Computed values

Within r²SCAN ΔSCF on r²SCAN+rVV10 geometries, a surface As atom (bonded to 2 Ga and In, and to C of the adsorbate; 0.4 Å below the adsorbate-free surface's top heavy atom) beside intact adsorbed hexafluoroacetylacetone (enol) on bare In0.5Ga0.5As (110) substrate (coverage = 0.69/nm2) (remark: its lab check passed, but had no case like this; the alloy is an ordered stand-in; its calibration, in a metal, may not carry over) is found to have an As 3d5/2 core ionization energy (relative to the vacuum level of the surface with no adsorbate, calibrated using one experimental peak) of 46.19 eV.
Within LDA on r²SCAN+rVV10 geometries, a slab model of the monoclinic ZrO2 (-111) surface (P21/c, free-standing, 6 cation layers) (bare, Ce_Zr doping, 1 per 44 Å² cell, dopants in the first subsurface cation layer) (remark: not checked against measurements) is found to have a ΔE_sol per Ce, C1 CeO2 → m-ZrO2 of 0.706 eV per Ce and a dopant-induced shift in the vacuum-level step ΔE_vac (dopant side minus far side) of -0.02 eV.
Within r²SCAN+rVV10, the band of the C-H stretch of CH3 bonded to N (the 6th highest in wavenumber of 6 such; one mode per cell) at the reacting site after the step Hf(NMe2)4 → Hf(NMe2)3* + NMe2* on adsorbate-free AlN(10-10) (supercell cross-section 0.9 nm²) (remark: the product may have lower forms) is found to have a d_avg of the bonds involved in the stretching mode of 1.139 Å and a Cartesian interatomic force constant along the bond of 17.9 eV/Å².
an AlTe monolayer with the GaSe structure on polar monolayer In2S3 with the α-In2Se3 structure (1×1 AlTe cells on 1×1 polar-layer cells, polar layer strained, dipole toward the GaSe-type overlayer on its fourfold side) was studied in r²SCAN+rVV10 (remark: not checked against measurements), where its layer-layer binding energy equals 14.95 meV Å⁻², its interlayer distance between facing atomic planes equals 3.200 Å, its electric potential of the vacuum above relative to the vacuum below equals 1.670 V and its electron transfer from the polar layer to GaSe-type AlTe equals -4.19 ×10¹² cm⁻².
An In atom (with a share of the trapped electrons; neighbours O at 2.13, 2.17, 2.19 and 2.33 Å; nearest metal In at 2.98 Å; 3.35 Å from the defect) at interstitial H (charge -1; as a hydroxyl; nearest metals In at 2.4 Å, In at 2.5 Å, Zn at 2.6 Å, In at 2.7 Å and In at 2.8 Å) in amorphous In-Zn mixed oxide with a molar In-to-Zn ratio of 2:1 was studied in r2SCAN (remark: not checked against measurements; a learned potential made the glass; it may ionize in a larger cell; metals trap two of the electrons, and in HSE06 such forms are almost never as stable as charge +1; includes a lasting rearrangement of the glass; without the cell's charged background, about 0.2 eV higher per unit of positive charge; with the core hole its sign may differ), where its initial-state indium 1s core-electron binding energy minus its mean value in the film without defects equals 0.40 eV and its initial-state contribution to the In 1s binding energy shift, referenced to the same atom with no defect present equals 0.43 eV.
The band of the Si-Cl stretch of Cl bonded to Si (one mode per cell) at the reacting site after the step MoO2Cl2 → MoO2Cl* + Cl* on p(2×2) buckled-dimer reconstruction of clean Si(100) (supercell cross-section 1.2 nm²) was studied in PBEsol (remark: not checked against measurements; the product may have lower forms), where its out-of-plane IR intensity per cell equals 12 km/mol.
the reaction Al(hfac)I* → Al(hfac)* + I* on Al/Cu-terminated η2-CuAl(001) (axes b < c < a) (hfac: hexafluoroacetylacetonate) was studied in rev-vdW-DF2 (remark: this method missed its lab check), where its intrinsic activation energy of the surface step, from the adsorbed reactant equals 0.42 eV.
Vacancy-mediated Re diffusion in WSi2 in I4/mmm (W-substitutional, in a pair with V_W, rich limits at Δμ_i = 0 or zero vacancy formation energy, whichever is reached first, without other compounds) was studied in PBEsol on r²SCAN geometries (remark: the same calculation in r2SCAN missed its lab check; may not be converged with the cell's size; a structure wasn't relaxed in its final electronic state; an upper bound; diffusion in real samples may be far faster), where its activation energy of diffusion with equilibrium vacancies, W-rich equals 9.96 eV and its activation energy of diffusion with equilibrium vacancies, Si-rich equals 8.62 eV.
The reaction N-SiH(NMe2)2* + N → N-SiH(NMe2)(NMeCH2)* + NH (hydrogen abstraction by a radical; following N-H* + SiH(NMe2)3 → N-SiH(NMe2)2* + HNMe2; the grafted Si is bonded to one NH of the surface) on β-Si3N4(0001) functionalized with 6.0 NH2 and 6.0 NH per square nanometer (slab area 1.50 nm² per cell) was studied in HSE06-D3(BJ)//r²SCAN+rVV10 (remark: not checked against measurements), where its reaction barrier with respect to the adsorbed initial state equals 0.49 eV, its E_TS relative to the separated reactants equals 0.41 eV and its overall barrier for reaction and desorption, taken as the largest uphill energy difference from any earlier to any later state equals 0.49 eV.
Within PBEsol ΔSCF on r²SCAN+rVV10 geometries, a Hf atom (in C6H17HfN2S; bonded to 2 N and S, and to 2 O of the surface) of the adsorbed product of the step O-Hf(NEtMe)3* + H2S → O-Hf(NEtMe)2(SH)* + HNEtMe (earlier: Hf(NEtMe)4 binds at O-H and loses NEtMe as HNEtMe) on α-cristobalite SiO2(101) surface with 4.9 single silanol groups per nm² (coverage = 0.61/nm2) (remark: not checked against measurements; the product may have lower forms; less sure for a transition metal in a compound) is found to have a shift in Hf 4f7/2 binding energy from that of Hf with 4 N nearest neighbours in Hf(NEtMe)4 vapour of 0.87 eV.
Within transition-state theory with Eckart tunneling on PBE0-D3(BJ)//ωB97X-D3(BJ), the gas-phase protolysis Ru(acac)2(CO)2 + N2H4 → Ru(NH2NH)(acac)(CO)2 + Hacac (Hacac: acetylacetone (enol), acac: acetylacetonate) (remark: the same calculation in ωB97M-V missed its lab check on rates) is found to have a log10 of the high-pressure-limit rate constant (cm³ molecule⁻¹ s⁻¹) at 100 °C of -27.1, a log10 of the high-pressure-limit rate constant (cm³ molecule⁻¹ s⁻¹) at 200 °C of -24.5, a log10 of the high-pressure-limit rate constant (cm³ molecule⁻¹ s⁻¹) at 300 °C of -22.7 and a log10 of the high-pressure-limit rate constant (cm³ molecule⁻¹ s⁻¹) at 400 °C of -21.5.
Cl on O's site in amorphous InGaZnO4 (cooled at 3 K/ps) (at an O site originally bonded to Ga at 1.89 Å, Ga at 1.89 Å, Ga at 1.92 Å) was studied in HISS (remark: a learned potential made the glass; not checked against measurements; one site in one model; includes a lasting rearrangement of the glass), where its Fermi level, counted upwards from the conduction band minimum, at which the ion takes two electrons and parts into a neutral O vacancy and a distant ion (charge +1) equals 0.49 eV.
Within r²SCAN+rVV10//rev-vdW-DF2, O2 adsorbed on the Rh(211) surface with 1.7 preadsorbed EtCp ligands per nm² (cell cross-section 1.78 nm^2) (remark: the same calculation in rev-vdW-DF2 missed its lab check on clean surfaces; it may split as it lands; the slab's lower magnetic state isn't used) is found to have an E_ads (negative if bound) of -2.28 eV.
Within optB88-vdW//rev-vdW-DF2, CCOH_ads on iridium (100) (remark: the same calculation in rev-vdW-DF2 missed its lab check) is found to have a formation energy w.r.t. CH4(g) + H2O(g) + H2(g) of 2.24 eV.
Within DD-r²SCAN, a Rh-for-Ga substitution in 3C-GaP (M_tot = 0 μ_B at q = +2, M_tot = 1 μ_B at q = +1) (remark: such values missed their lab check) is found to have a Franck–Condon relaxation energy in charge state +2 after a vertical transition from charge state +1 of 0.17 eV, a Huang–Rhys factor for lattice relaxation after the charge-state change +1 → +2, evaluated in charge state +2 of 8.7, an effective harmonic phonon energy of the q = +2 potential energy curve in the +2/+1 configuration coordinate diagram of 18 meV, a Franck–Condon relaxation energy in charge state +1 after a vertical transition from charge state +2 of 0.19 eV, a Huang–Rhys factor for lattice relaxation after the charge-state change +2 → +1, evaluated in charge state +1 of 9.3 and an effective harmonic phonon energy of the q = +1 potential energy curve in the +2/+1 configuration coordinate diagram of 19 meV.
An O atom (bonded to 3 Al at 1.77 to 1.85 Å; 2.7 Å from the defect's centre; 2.4 Å into the amorphous Al2O3 from the interface) at an O vacancy (charge -1; spin moment 1 μB; at the interface) in a stack of amorphous Al2O3 with an orthorhombic Hf0.5Zr0.5O2(100) overlayer was studied in HSE06 (remark: one small model of the interface; the alloy is an ordered stand-in), where its O IAO charge (ground state) equals -0.90 e.
the F-43m AlP host with carbon incorporated at 3.12% of the phosphorus lattice positions (7.6×10²⁰ cm⁻³) (regularly spaced neutral dopants, constrained to the pristine r2SCAN cell, no SO coupling) was studied in HSE06 on r²SCAN geometries (remark: not checked against measurements), where its dopant-induced shift of the lowest CBM sublevel equals 0.031 eV, its Bloch spectral weight of the lowest-lying level of the split CB edge equals 66 %, its dopant-induced shift of the second-lowest CBM sublevel equals 0.131 eV and its CB-edge spectral weight in the 2nd-lowest split level equals 33 %.
An O atom (of a hydroxyl; neighbours Ga at 1.96 Å (which has 5 O), In at 2.13 Å (6 O); H at 0.989 Å; 0.99 Å from the defect) at interstitial H (charge +1; as a hydroxyl; nearest metals Ga at 2.5 Å, Ga at 2.6 Å, In at 2.7 Å, Ga at 3.2 Å and Ga at 3.4 Å) in amorphous In-Ga mixed oxide with a molar In-to-Ga ratio of 1:5 (1 eV line broadening, absolute energy scale set by the measured peak of ZnO) was studied in r²SCAN with a full core hole (remark: such values missed their lab check; a learned potential made the glass; includes a lasting rearrangement of the glass), where its photon energy at which the O K-edge absorption cross section first reaches 0.25 Mb equals 533.43 eV, its O K-edge XAS centroid (528–548 eV) equals 539.85 eV, its position of the 1st of 2 absorption peaks at the O K edge equals 536.5 eV and its O K-edge NEXAFS peak energy (2nd peak out of 2) equals 539.9 eV.
An Al atom (in C2H6Al; bonded to 2 C, and to 2 Au of the surface) of the adsorbed product of the step AlMe3 → AlMe2* + Me* on bare Au(111) (coverage 0.86 per nm²) was studied in r²SCAN on r²SCAN+rVV10 geometries (remark: the real surface's full reconstruction is left out; the product may have lower forms), where its Bader charge on Al in the ground state equals 2.16 e, its Q_Bader of Al (final state, incl. core-hole charge) equals 1.70 e and its adsorbate's uptake of Bader electrons in response to core ionisation (overstates the charge transfer) equals 1.15.
Within r²SCAN+rVV10, a top Zn atom (originally bonded to 5 F) carrying 1 CH3COO (the surface has 1 F fewer) on ZnF2(110) surface (1.65 nm^2 surface supercell) is found to have a Bader partial charge on the zinc atom of 1.51 e, a total net charge on the ligands (Bader) of -0.67 e, an outward displacement of the Zn atom of 0.15 Å, a shortest bond distance from the Zn atom to the surface of 2.04 Å and a number of remaining Zn–surface bonds of 5.
A random distribution of Cu on the Ta sublattice of Ta in Im-3m (N_defects/N_sites = 6.0/100) was studied in r²SCAN on PBEsol geometries, where its g(E_F), electronic density of states per atom at the Fermi level equals 1.1 states/(eV atom).
Within HSE06, a Ge dangling bond (backed by two Ge and one Si) with N in place of the Ge near the interface of SiO2 on relaxed Si0.25Ge0.75(001) (depth in Si0.25Ge0.75 = 0.5 Å, relative to interface 2) (remark: one site in one model; not checked against measurements) is found to have a passivation reaction energy (negative if exothermic) exchanging atoms with N2 molecules and Ge (Fermi level at mid-gap of Si0.25Ge0.75) of -0.02 eV.
a shorted VN/KNbO3/VN ferroelectric capacitor (tetragonal P4mm film, all layers (001)-oriented) (16 cation planes thick, ending in NbO2 below and KO above, rock-salt VN strained to fit the film, started as one domain, polarized toward the top interface, polarity named as it started, planes counted from the interface that the polarization points away from) was studied in r²SCAN+rVV10 (remark: not checked against measurements; the film split into two opposed domains, so its polarization and field are only means), where its mean Bader charge per cation in cation plane 1 equals 2.69 e, its mean Bader charge per cation in cation plane 2 equals 0.83 e, its mean Bader charge per cation in cation plane 3 equals 2.80 e, its mean Bader charge per cation in cation plane 4 equals 0.83 e, its mean Bader charge per cation in cation plane 5 equals 2.81 e and its mean Bader charge per cation in cation plane 6 equals 0.83 e.
Within r²SCAN+rVV10, the reaction B-C + CH3OH → B-OCH3 + H-C of one molecule with one B-C bond in amorphous SiBCN with 8% H (modelled as Si28B24N54C8H10) (at one 1.55 Å bond picked as typical, with the attacked B bonded to 2 N and 1 C, and the leaving C to 2 B and 2 Si at angles of 99°, 111° and 118° to the bond) (remark: this method missed its lab check on reaction energies; the glass is a bond-switching model; this glass's gap and easiest reactions may be those of defects) is found to have a Gibbs energy of reaction Δ_rG (25 °C, all partial pressures 1 bar) of 0.58 eV, a Gibbs energy of reaction Δ_rG (400 °C, all partial pressures 1 bar) of 1.30 eV and a Gibbs energy of reaction Δ_rG (900 °C, all partial pressures 1 bar) of 2.22 eV.